Formula & Space group & Method & Theoretical bandgap [eV] \\
\hline
CsMgH3 & R-3m & HSE06 & 3.7 \\